According to r²SCAN, AuIr3Ni (space group P2/m, monoclinic) (1/1 superlattice) has a volume of 14 Å³/atom.
According to PBEsol, CoNi2Pd (space group R-3m, rhombohedral) has a volume of 12 Å³/atom.
At the optB86b-vdW level, HfTi2AlN (space group Cmcm) shows a density of states within about 0.4 eV of the Fermi level of 0.581 states/eV per atom.
At the mBJ level, HNbSSe (space group R3m, rhombohedral) (1/1 superlattice) shows a mean electron mass of 0.78 m_e.
At the LDA level, CoRhSiTi (space group Cmmm, orthorhombic) (2/2 superlattice) shows a density of states within about 0.4 eV of the Fermi level of 0.654 states/eV per atom.
According to mBEEF, GeNdPt2Si (space group I4mm, tetragonal) (1/1 superlattice) (remark: doubtful: the cell isn't fully relaxed) has a net moment of 0.7 μB/atom.
According to SG4, a sheet of HfBiTe (two layers, turned 180°, Te over Hf) has a density of states within about 0.2 eV of the Fermi level of 0.473 states/eV per atom.
At the HSE06 level, Cu3Ag3Sn2 (space group Pmm2) (1 + 1 superlattice) shows a density of states within about 0.4 eV of the Fermi level of 0.223 states/eV per atom.
At the PET-MAD-S 1.6 (machine-learned potential) level, Hf4InGaC2 (space group P-3m1) (3 + 3 superlattice) shows a bulk modulus of 122 GPa.
According to r2SCAN+rVV10, AlGaNiPt2Ti (space group Pmm2, orthorhombic) (2/2 superlattice) has a calculated band gap of 0.0 eV.
At the r2SCAN+rVV10 level, Ag3Al2Cu3 (space group Pmm2, orthorhombic) (1/1 superlattice) shows a volume of 14 Å³/atom.
At the HSE06 level, RhSSn (space group P21/c, monoclinic) shows a calculated band gap of 0.6 eV.